Computed values

Q: What does DFT (r2SCAN) give for a (10-10) slab of Mg2 Pt1 Si1 (P63/mmc) (terminated by half a layer of Si, with Mg2Pt beneath)?
A: The half the trace of the surface stress tensor (tensile positive) is 2.2 N/m.

Q: What does r2SCAN with HSE06 band edges give for an Al-on-Be antisite defect in Al1 Be1 La3 S7 (P63) (in the growth that favours it most)?
A: The formation energy with the Fermi level at midgap is -0.97 eV.

Task: estimate the hybrid DFT (HSE06) result for a Br substitutional on Se in Rb2 Se2 (P-62m) (remark: further charges may be stable).
Answer: (+/0) charge transition level above the VBM 0.68 eV, (+/0) charge transition level below the CBM 1.19 eV, (0/-) charge transition level above the VBM 0.72 eV and (0/-) charge transition level below the CBM 1.15 eV

Task: estimate the DFT (r2SCAN) result for a (20-1) slab of ordered In0.75Ga0.25N (Cm) (In-terminated, with N beneath).
Answer: surface energy γ̄ (mean of top and bottom surfaces) 1.95 J/m² and mean surface stress (f_xx + f_yy)/2 (tension positive) 0.4 N/m

Task: estimate the hybrid DFT (HSE06) result for a substitutional Se atom complexed with a F interstitial defect in c-Si.
Answer: (+/0) charge transition level above the VBM 1.08 eV and (+/0) charge transition level below the CBM 0.06 eV

Task: estimate the r2SCAN with HSE06 band edges result for a H interstitial defect in tetragonal scheelite BiVO4.
Answer: zero-phonon energy for hole capture at a centre of charge 0 2.43 eV, Franck-Condon shift d_FC for capture of a hole by a center of charge 0 0.86 eV, ⟨ħω⟩ (h⁺ capture, initial q = 0) 76 meV, lower-bound estimate of the Huang–Rhys parameter S for hole trapping in charge state 0 11.3, classical energy barrier for hole capture by multiphonon emission at charge 0 0.71 eV and emission peak energy for radiative hole capture in charge state 0 1.57 eV

Q: What does r2SCAN+rVV10 give for a (100) slab of Sc3 Te4 (C2/m) (terminated by half a layer of Sc, with Te, Te, Sc and Sc beneath)?
A: The surface relaxation Δz of the outer Sc atoms (relative to the slab center, outward positive) is -0.45 Å.

Task: estimate the r2SCAN with HSE06 band edges result for interstitial H in Bi2Si3O9 (P63/m) (in the growth that favours it most).
Answer: formation energy with the Fermi level at midgap 0.89 eV

Q: What does r2SCAN+rVV10 give for a (110) slab of ordered Mg0.25Hg0.75S (P-43m) (MgHgS2-terminated, with Hg2S2 beneath, from the bulk band edges)?
A: The ionization potential (IP) is 6.0 eV.

Q: What does DFT (r2SCAN) give for a (101) slab of Ge1 Pd1 U1 (Pnma) (U2PdGe-terminated, with PdGe beneath)?
A: The work function is 3.1 eV.

Task: estimate the DFT (r2SCAN) result for a (100) slab of Al2 Ca2 Mg1 O12 Si3 (P-1) (terminated by 2 O (out of Si2O4), with Si2O2 (out of Si2O4) and O beneath).
Answer: surface energy γ 1.1 J/m²

Q: What does DFT (r2SCAN) give for a (0001) slab of Ba2 O16 Zr7 (R-3) (terminated by 3 O, with 3 Zr beneath, from the bulk band edges)?
A: The CBM depth below vacuum is 2.4 eV.

Task: estimate the DFT (r2SCAN) result for a (001) slab of N1 Nb1 O3 Sr2 (Cmcm) (terminated by half a layer of ON, with Sr2NbO2 beneath, from the bulk band edges).
Answer: ionization potential (IP) 4.9 eV

Q: What does DFT (r2SCAN) give for an isolated Ir solute atom in Ca1 O3 Ru1 (Pnma) (remark: it replaces Ru)?
A: The ΔH_sol at saturation is 0.16 eV, the ΔV is 0.9 Å³ per solute atom and the magnetic moment of the solute atom is 0.3 μ_B.

Task: estimate the hybrid DFT (HSE06) result for a N substitutional on O complexed with a Cu vacancy in Cu2 O1 (Pn-3m).
Answer: binding energy E_b for N(O)× + V(Cu)′ -> (N(O)-V(Cu))′ (energy cost of separating the pair) -0.07 eV

Q: What does r2SCAN with HSE06 band edges give for a Se vacancy in ordered ZnSe0.8S0.2 (R3m) (site 3a at 0 0 0.95) (remark: further charges may be stable)?
A: The zero-phonon line energy E_ZPL for capture of an electron by the defect with charge +1 is 1.63 eV, the relaxation energy for electron capture in charge state +1 is 1.23 eV, the mean phonon energy of the q → q − 1 electron-capture transition with q = +1 is 12 meV, the lower bound on the Huang–Rhys factor S for electron capture in charge state +1 is 100.1 and the classical electron capture barrier ΔE_b (initial charge +1) is 0.03 eV.

Q: What does DFT (r2SCAN) give for a (100) slab of Ga1 Pd1 Sm1 (Pnma) (Sm-terminated, with Ga beneath)?
A: The surface energy γ is 1.3 J/m².

Q: What does hybrid DFT (HSE06) give for a Cl substitutional on S complexed with a N substitutional on S in tungstenite (WS2) (P63/mmc) (remark: shallow levels aren't counted)?
A: The q (only stable state) is 0 e.

Task: estimate the hybrid DFT (HSE06) result for a N substitutional on Se in Cu2 Mg1 Se3 Si1 Te1 (Cm) (site 2a at 0.89 0 0.74) (remark: further charges may be stable).
Answer: (0/-) charge transition level above the VBM 0.42 eV and (0/-) charge transition level below the CBM 1.36 eV

Q: What does DFT (r2SCAN) give for a random substitutional alloy of GdHoTi2O7 (Fd-3m) (remark: The cell didn't keep the structure that is given, since the atoms of one kind of site moved 0.10 Å together, so its values are those of a distorted form)?
A: The average size of the atomic-sphere spin moments on gadolinium sites with holmium 4f moments left out is 6.83 μ_B.

Q: What does hybrid DFT (HSE06) give for the (001) surface of Sr2InTaO6 (P21/c) (ending in 2 O over InTa, from the bulk band edges)?
A: The CBM depth below vacuum is 1.1 eV.

Task: estimate the hybrid DFT (HSE06) result for a La substitutional on Hf complexed with an Y substitutional on Hf in ferroelectric orthorhombic HfO2.
Answer: μ_spin(q = 0) 0 μ_B and μ_spin(q = -2) 0 μ_B

Q: What does r2SCAN+rVV10 give for a (20-3) slab of C2 O4 Sn1 (C2/c) (O-terminated, with C beneath)?
A: The surface relaxation Δz of the outer O atoms (relative to the slab center, outward positive) is -0.52 Å.

Task: estimate the DFT (r2SCAN) result for a neutral O vacancy in monoclinic Ag2CO3 (site 4f at 0.29 0.63 0.41, O-rich).
Answer: E_form 3.4 eV

Task: estimate the r2SCAN+rVV10 result for a (11-1) slab of C6H8Ag2N4O6S (P-1) (terminated by H (out of AgCHO), with HO (out of HO2), half a layer of H, CNO, half a layer of H, O (out of HO2), AgH, CH2N2SO, C, AgCO (out of AgCHO) and H beneath).
Answer: half the trace of the surface stress tensor (tensile positive) 0.2 N/m

Q: What does DFT (r2SCAN) give for a neutral Ge vacancy in Ge3 La2 Zn6 (P-62m) (Ge-rich)?
A: The defect formation energy without geometry optimisation is 2.46 eV.

Task: estimate the DFT (r2SCAN) result for a (100) slab of A15 Nb3Ge (terminated by half a layer of Nb, with Nb2Ge beneath).
Answer: surface energy γ 2.2 J/m²

Task: estimate the r2SCAN+U result for Al1 Cr1 O6 Y2 (P21/c).
Answer: net spin moment 0.0 Bohr magnetons per atom

Q: What does DFT (r2SCAN) give for CuCrSe2 (R3m)?
A: The shortest Cu–Se distance is 2.32 Å and the shortest Cr–Se distance is 2.51 Å.

Task: estimate the r2SCAN+rVV10 with HSE06 band edges result for a H interstitial defect in delta-GaSe (P63mc).
Answer: (+/-) charge transition level above the VBM 0.73 eV and (+/-) charge transition level below the CBM 1.13 eV

Q: What does r2SCAN with HSE06 band edges give for a H interstitial defect in Cu2 Hf1 S1 Te2 (C2/m) (in the growth that favours it most)?
A: The defect formation energy at the valence band maximum (q = +1) is 1.80 eV, the defect formation energy at the valence band maximum (q = 0) is 1.97 eV and the defect formation energy at the valence band maximum (q = -1) is 2.46 eV.

Task: estimate the DD-RSH-CAM result for a native O interstitial in Be1 Cd2 O3 (Cmc21).
Answer: (2+/+) charge transition level above the VBM 0.36 eV, (2+/+) charge transition level below the CBM 2.74 eV, (+/0) charge transition level above the VBM 1.32 eV and (+/0) charge transition level below the CBM 1.78 eV